## fluorinated α-Al2O3(0001) (15.3 bridging F nm⁻²), recoil ejection of AlF from the surface, kick along the outward normal to the group AlF as a whole with ligands that it shared with its neighbours, which has 3 Al-O, 2 Al-F and 1 F-Al bonds to the surface and whose Al lies 0.84 Å below the highest atom, 1.37 nm² cell at 0 K, one trajectory after a recoil of 7.416 eV, the departing fragment being the kicked atoms with any ligands that hung on them, less any that have broken away
r2SCAN molecular dynamics results
remark: may be off, as the trajectory didn't conserve energy well
restoring force acting on the outgoing fragment, t = 154.67 fs: -3.78 eV/Å

## Si–N scission by OH⁻(aq) at Si(NH2)2-NH in cyclo-Si(NH2)2NH(SiH2NH)3 (Si3N4 cluster model), 3 further explicit waters, etchant at 1 mol/L, associative path
r2SCAN-D4/SMD//B3LYP-D4 results
remark: this method missed its lab check; the change with temperature is unreliable; ωB97M-V's Si-N barriers are far below those from measured etch rates
log10 of the reaction rate per bond in 1/s from the Eyring equation at 80 °C with 1 M etchant: 1.8

## a-In-Zn-O (cation ratio In:Zn = 1:5), O atom (neighbours Zn at 1.90 Å (which has 3 O), Zn at 1.94 Å (4 O), Zn at 1.98 Å (4 O), Zn at 2.03 Å (4 O); 3.02 Å from the defect) at an O vacancy (charge 0; the missing O was bonded to 1 In and 3 Zn; nearest metals In at 2.1 Å, Zn at 2.2 Å, Zn at 2.5 Å, Zn at 2.7 Å and Zn at 3.1 Å)
DFT (r2SCAN) results
remark: not checked against measurements; a learned potential made the glass; it may ionize in a larger cell; with the core hole its sign may differ
O 1s binding energy shift in the initial-state approximation, relative to the O mean in the pristine film: 0.39 eV
O 1s binding energy shift in the initial-state approximation, relative to the same atom without the defect: 0.58 eV

## Nb substituting for W in amorphous W2C, mean over sites
PBEsol on r2SCAN geometries results
remark: not checked against measurements; a learned potential made the glass; sites were chosen for an easy hop of the host's atom
binding energy to a neighboring W vacancy (positive = attractive): 0.05 eV
vacancy exchange barrier with a neighboring W vacancy: 0.61 eV
activation energy offset from tungsten self-diffusion by vacancy hopping (migration energy difference minus vacancy binding energy): -0.37 eV

## TaN (P-6m2), Fe on Ta's site, rich limits set by the pure elements or spontaneous vacancies, ignoring other compounds
PBEsol on r2SCAN geometries results
remark: not checked against measurements
heat of solution of bulk iron at the Ta-rich limit: 2.76 eV
heat of solution of bulk iron at the N-rich limit: 0.10 eV

## bond-breaking step Si3H8* → SiH3SiH2* + SiH3* on Co/Si-terminated CoSi(100) with a pre-adsorbed iPr-dad layer of 0.6 nm⁻², 1.56 nm² cell, iPr-dad: 1,4-diisopropyl-1,4-diazabutadiene
r2SCAN+rVV10//rev-vdW-DF2 results
remark: the same calculation in rev-vdW-DF2 missed its lab check on clean surfaces' barriers; the slab's lower magnetic state isn't used; the clean surface's value is doubtful; the clean surface's cell may differ in width
TS energy shift, covered minus clean surface, gas-referenced: -0.07 eV

## the reaction CoH(PF3)3* → Co(PF3)3* + H* on Co(0001)
harmonic transition-state theory on optB88-vdW//rev-vdW-DF2 results
remark: the same calculation in rev-vdW-DF2 missed its lab check on barriers; a bond is so stretched that an adsorbate may be little more than its pieces; a ligand is bound by another atom than usual
log10 of the reverse rate coefficient in s⁻¹ per surface site at 300 °C, for unit coverages of the reacting species: 8.3

## titanium silicon carbide (Ti3SiC2) (P63/mmc), molybdenum-on-silicon substitution
RPBE on r2SCAN geometries results
remark: not checked against measurements
solution energy of Mo relative to bulk Mo and bulk Si: 1.68 eV

## fcc Au symmetric tilt Σ5 (210)/[001] GB with C solute, one solute atom per 0.76 nm²
DFT (PBEsol) results
remark: the same calculation in r2SCAN missed its lab check
segregation energy at the most stable site, relative to an interstitial site in bulk Au (negative = favorable segregation): -0.82 eV

## gaseous SiF2(NHtBu), name: (tert-butylamido)difluorosilicon
binary-encounter-Bethe (BEB) theory on G0W0 levels//ωB97X-D3(BJ) results
remark: not checked against measurements
incident electron energy at maximum ionization cross section: 82 eV

## bare W(110), C atom (in C4H10O2P; bonded to 2 H and 2 C; one of 2 alike) of reacted BuPO3H2 (split into C4H10O2P (on W) and OH (on W)), coverage 0.67 per nm²
r2SCAN+rVV10 results
remark: other products may be lower
minimum C–H bond length: 1.10 Å
length of the longest carbon–hydrogen bond: 1.11 Å
bonded C–C distance: 1.52 Å
height above the topmost non-hydrogen atom of the adsorbate-free surface: 3.5 Å

## gaseous Zn(OEt), name: ethoxozinc
binary-encounter-Bethe (BEB) theory on G0W0 levels//ωB97X-D3(BJ) results
remark: not checked against measurements
σ_ion (total, electron impact, 10 eV): 0.218 Å²
σ_ion (total, electron impact, 12 eV): 0.782 Å²
σ_ion (total, electron impact, 15 eV): 1.84 Å²
σ_ion (total, electron impact, 20 eV): 3.99 Å²
σ_ion (total, electron impact, 30 eV): 7.22 Å²
σ_ion (total, electron impact, 50 eV): 10.1 Å²

## YF3 surface with (010) orientation, ligand transfer F* + HCl → Cl* + HF, which hands Cl to a top Y atom (originally bonded to 8 F), 1.66 nm² cell
transition-state theory on RPBE//r2SCAN+rVV10 results
remark: r2SCAN+rVV10 missed its lab check on barriers; a lower path may exist
log10 of the reaction rate per free site (s⁻¹) from the gas at 1 Torr and 150 °C: -5.0
log10 of the reaction rate per free site (s⁻¹) from the gas at 1 Torr and 250 °C: -3.7
log10 of the reaction rate per free site (s⁻¹) from the gas at 1 Torr and 350 °C: -2.7

## diamond(111), with one H on each top C atom, after replacing 1.1 H per nm² by Cl, 0.88 nm² cell
RPBE//r2SCAN+rVV10 results
remark: r2SCAN+rVV10 missed its lab check on level shifts
ΔV_vac relative to the unmodified surface, referenced to the bulk-like potential in the slab interior: 0.45 eV

## gallium antimonide (GaSb) (F-43m), tellurium on the antimony sublattice at the Ga-core 90° Shockley partial dislocation, Burgers vector 1/6⟨112⟩, line along ⟨110⟩, glide plane (111), core structure: glide set, with the double-period reconstruction, one defect per 17.3 Å of line
DFT (r2SCAN) results
remark: this method missed its lab check in Si; includes the potential of a charged line, which depends on the cell
segregation energy to the dislocation for charge state +1, sign chosen so that positive means attraction: 0.46 eV

## ligand redistribution Ru(CH3)2Cl2(g) + Al(CH3)3(g) → Ru(CH3)3Cl(g) + Al(CH3)2Cl(g)
ωB97M-V//ωB97X-D3(BJ) results
Eckart tunnelling factor for the highest-energy transition state of the triplet pathway at 100 °C: 1
Eckart tunnelling factor for the highest-energy transition state of the triplet pathway at 200 °C: 1
Eckart tunnelling factor for the highest-energy transition state of the triplet pathway at 300 °C: 1
Eckart tunnelling factor for the highest-energy transition state of the triplet pathway at 400 °C: 1

## otherwise H-passivated Si(110) surface, reaction CH3* + H* → CH4(g) (recombinative desorption) at two top atoms that face each other across a trough (Si-CH3 and Si-H), 1.25 nm² cell
transition-state theory on HSE06-D3(BJ)//r2SCAN+rVV10 with a CCSD(T) cluster correction results
remark: r2SCAN+rVV10 missed its lab check on barriers
log k (base 10, s⁻¹) relative to the beginning of the reaction pathway, T = 400 °C: -10.9
log k (base 10, s⁻¹) relative to the beginning of the reaction pathway, T = 600 °C: -5.3
log k (base 10, s⁻¹) relative to the beginning of the reaction pathway, T = 800 °C: -1.8
log k (base 10, s⁻¹) relative to the beginning of the reaction pathway, T = 1000 °C: 0.6

## β-Si3N4(0001) slab terminated by 6.0 NH2 and 6.0 NH per square nanometer of surface, surface N atom (bonded to 2 H and Si, and to Fe of the adsorbate; donating an H bond to N; level with the adsorbate-free surface's top heavy atom) beside the adsorbed product of the step Fe(CO)5 → Fe(CO)4* + CO, coverage 0.67 per nm²
r2SCAN on r2SCAN+rVV10 geometries results
remark: the product may have lower forms; less sure, as electrons probably drifted into a level that the hole pulls down
Bader charge of N with the core hole (hole charge included): -1.43 e

## Ag adatom on Ag(111), ε_biax = +1.5%
DFT (PBEsol) results
remark: not checked against measurements
activation energy for adatom hopping along the easiest direction: 0.072 eV

## gaseous Ir(acac)(chd), name: (acetylacetonato)(1,3-cyclohexadiene)iridium
G0W0@ωB97X-D3(BJ)//ωB97X-D3(BJ) results
remark: not checked against measurements
ionisation energy of occupied level 25, counted from the highest, degenerate levels grouped: 19.9 eV
ionisation energy of occupied level 26, counted from the highest, degenerate levels grouped: 22.5 eV
ionisation energy of occupied level 27, counted from the highest, degenerate levels grouped: 23.2 eV
ionisation energy of occupied level 28, counted from the highest, degenerate levels grouped: 23.8 eV
ionisation energy of occupied level 29, counted from the highest, degenerate levels grouped: 24.6 eV
ionisation energy of occupied level 30, counted from the highest, degenerate levels grouped: 26.2 eV

## hydroxylated anatase TiO2(001), with 4.7 terminal OH per nm², C atom (bonded to 3 H and C; one of 3 alike) of intact adsorbed NEt3, coverage 0.78 per nm²
HSE06 ΔSCF on r2SCAN+rVV10 geometries results
remark: not checked against measurements; the real surface's full reconstruction is left out; at best metastable, as a reacted form is lower
core-level C 1s binding-energy shift (relative to C bonded to 3 H and C in gaseous NEt3): -0.29 eV

## N2 adsorbed on Ru(0001) precovered with 9.8 CO per nm², 1.02 nm² cell
RPBE//rev-vdW-DF2 results
remark: the same calculation in rev-vdW-DF2 missed its lab check on clean surfaces
adsorption energy E_ads (negative = bound): 0.17 eV
ΔE_ads relative to the clean surface (positive = weaker adsorption): 0.48 eV

## monoclinic HfO2(010) between TiN(001) electrodes, O atom (bonded to 1 Si at 1.68 Å and 2 Hf at 2.15 to 2.31 Å; bonded to the added Si; 2.1 Å into the monoclinic HfO2(010) from the electrode's outer plane) at Si on Ti's site (0.5 Å outside the electrode's outer plane) in a stack
LAK ΔSCF on r2SCAN geometries results
remark: atoms' shifts narrowly missed their lab check; one small model of the interface; the stack has a lower, rebuilt form; the shift's zero is unsure by a few tenths of an eV
O 1s core-level shift relative to the mean binding energy 3 to 5.5 Å from the metal in defect-free monoclinic HfO2(010): 0.09 eV

## a-In-Ga-O (cation ratio In:Ga = 1:5), Ga atom (bonded to 4 O; 3.85 Å from the defect) at interstitial H (charge -1; as a hydroxyl; nearest metals Ga at 2.2 Å, Ga at 2.3 Å, Ga at 2.3 Å, Ga at 2.6 Å and Ga at 2.7 Å)
LAK on r2SCAN geometries results
remark: such values missed their lab check; a learned potential made the glass; metals trap two of the electrons, and in HSE06 such forms are almost never as stable as charge +1; includes a lasting rearrangement of the glass
⁷¹Ga quadrupolar coupling constant C_Q: -16.2 MHz

## zircon-type hafnium silicate, lanthanum-on-hafnium substitution complexed with an oxygen vacancy defect, charge -2, spin 1/2, about Cs symmetry, nucleus: Si with 3 O at 1.70 to 1.72 Å, 2.99 Å from the atom with the most spin
DD-PBE0 on HSE06 geometries results
remark: the isotropic part lacks core polarization
A_iso(²⁹Si): -80.9 MHz
A_dip(²⁹Si) (A∥ = A_iso + 2A_dip): -12.1 MHz

## Al4Sb3As (P-43m), cadmium-on-aluminum substitution, an ordered alloy
HSE06 + a hydrogenic model with r2SCAN's band mass results
remark: spin-orbit coupling matters here, and is left out; not converged with the cell's size; not checked against measurements
(−/0) level relative to the valence band maximum: 0.06 eV
(−/0) level's depth below the conduction band minimum: 1.37 eV

## hydroxylated (0001) surface of hexagonal La2O3 with 10.0 OH groups per nm², surface O atom (bonded to H and 2 La; 0.1 Å above the adsorbate-free surface's top heavy atom) beside the adsorbed product of the step O-Zr(NEtMe)3* + H2O → O-Zr(NEtMe)2(OH)* + HNEtMe (earlier: Zr(NEtMe)4 binds at O-H and loses NEtMe as HNEtMe), coverage 0.83 per nm²
r2SCAN ΔSCF on r2SCAN+rVV10 geometries results
remark: its lab check passed, but had no case like this; one of several forms of this termination; the surface is metastable, as it has a lower form; the substrate's O line converged slowly; the product may have lower forms; a little less sure, as it converged slowly
XPS chemical shift of O 1s from the substrate component: 2.31 eV
O 1s XPS shift due to final-state effects, measured from the substrate's own peak: 1.40 eV

## amorphous ZnSnO3, reaction Zn-O + H2 → Zn-H + H-O of one molecule with one Zn-O bond, at one 2 Å bond picked for a low transition state, with the attacked Zn bonded to 4 O, and the leaving O to 1 Zn and 2 Sn at angles of 102° and 117° to the bond
PBE0-D3(BJ) on r2SCAN+rVV10 geometries results
remark: barely checked against measurements; a learned potential made the glass; other bonds change too; probably about 0.2 eV too low, to judge by coupled cluster on molecules; the search is unsure in glasses with a metal; reducing the cations instead may be far more favourable
transition state energy E_TS (referenced to the free gas and pristine glass): 0.77 eV
barrier height from the molecule's lowest-energy configuration adjacent to the bond: 0.30 eV

## In-Ga-Zn oxide (amorphous, 3:1:1 metal atomic ratio), In atom (bonded to 4 O; to 5 O without the defect; 3.67 Å from the defect) at interstitial H (charge +1; as a hydroxyl; nearest metals Ga at 2.4 Å, Zn at 2.4 Å, Zn at 2.7 Å, In at 3.0 Å and In at 3.2 Å)
LAK on r2SCAN geometries results
remark: such values missed their lab check, which had only other elements; a learned potential made the glass
C_Q(¹¹⁵In): 375 MHz

## solution-phase equilibrium C6H15NO3 + [Co(H2O)6]²⁺ ⇌ [Co(C6H15NO3)(H2O)2]²⁺ + 4 H2O (solvent: water), ligand, in any protonation state: triethanolamine
ωB97M-V/SMD//B3LYP-D4 with 12 explicit outer waters results
remark: this method missed its lab check; the method's mean absolute error on like measurements is 2.5 log units
log stability constant (log₁₀ K) at 25 °C: 7.5
standard free energy of reaction (ΔG°_r, 25 °C): -42.6 kJ mol⁻¹

## gaseous GeMe3(NCO), name: (isocyanato)trimethylgermane
binary-encounter-Bethe (BEB) theory on G0W0 levels//ωB97X-D3(BJ) results
remark: not checked against measurements
σ_ion (total, electron impact, 100 eV): 17.0 Å²
σ_ion (total, electron impact, 200 eV): 13.5 Å²
σ_ion (total, electron impact, 500 eV): 7.96 Å²
σ_ion (total, electron impact, 1000 eV): 4.83 Å²

## aqueous complex formation ([Co(C2H4NO2)(H2O)4]^2+ + C2H4NO2^- = [Co(C2H4NO2)2(H2O)2]^+ + 2 H2O), ligand, in any protonation state: glycinate
LC-ωPBE-D3(BJ)/SMD//B3LYP-D4 with no outer waters results
remark: the same calculation in ωB97M-V/SMD missed its lab check; the method's mean absolute error on like measurements is 10.4 log units
log stability constant (log₁₀ K) at 25 °C: 26.1